alpha-tellurium dioxide (P4$_{1}$2$_{1}$2), Ga substituting for Te (Ga$_{Te}$) by r2SCAN => distance from the Ga atom to its nearest neighbour, O (charge -1) 1.82 Å, displacement of the Ga atom from the lattice site (charge -1) 0.51 Å, distance from the Ga atom to its nearest neighbour, O (charge -3) 1.80 Å, displacement of the Ga atom from the lattice site (charge -3) 0.50 Å
wurtzite beryllium oxide (P6$_{3}$mc), Ga substituting for Be (Ga$_{Be}$) by DD-RSH-CAM => distance from the Ga atom to its nearest neighbour, O (charge +1) 1.80 Å, displacement of the Ga atom from the lattice site (charge +1) 0.03 Å, distance from the Ga atom to its nearest neighbour, O (charge -1) 2.00 Å, displacement of the Ga atom from the lattice site (charge -1) 0.12 Å, distance from the Ga atom to its nearest neighbour, O (charge -3) 2.03 Å, displacement of the Ga atom from the lattice site (charge -3) 0.31 Å